compound  symmetry  functional  result
Ba2TeI2  P-3m1  r2SCAN+rVV10  density 4.61 g/cm³; energy above competing phases 61 meV/atom; cohesive energy 4.01 eV/atom
orthorhombic chromium vanadate  Cmcm  HSE06 hybrid DFT  free path beyond which half of the heat is carried at 300 K by the Boltzmann equation in HSE06 74.7 nm; share of the heat-carrying phonons' scattering that is by four-phonon collisions at 300 K by the Boltzmann equation in HSE06 3.2 %; share of the lattice thermal conductivity in HSE06 at 300 K that is left in grains of 50 nm 42.2 %